DFT results

At the transition-state theory on HSE06-D3(BJ)//r2SCAN+rVV10 level, the reaction Si (adatom) + Ga (top layer) → Si (top layer) + Ga (adatom) (an adatom's exchange into the top layer) on clean GaN(10-10) (1.32 nm² cell) (remark: not checked against measurements) shows a lg(k/s⁻¹) at 700 °C of 6.8, a lg(k/s⁻¹) at 900 °C of 7.6 and a lg(k/s⁻¹) at 1100 °C of 8.2. According to transition-state theory on rev-vdW-DF2//r2SCAN+rVV10, the etch step *PtCl3 + *Cl → PtCl4(g) (the Pt is an adatom, and takes Cl from the terrace) on Pt(111) + 5.6 Cl nm⁻² (terrace) (in-plane supercell area: 1.07 nm2) (remark: not checked against measurements; a higher saddle may lie on the way; its electronic state is in doubt; the products lie above the transition state) has a log10[k(25 °C)/s⁻¹] for crossing the barrier of 4.1, a log10[k(250 °C)/s⁻¹] for crossing the barrier of 7.7 and a log10[k(600 °C)/s⁻¹] for crossing the barrier of 9.7.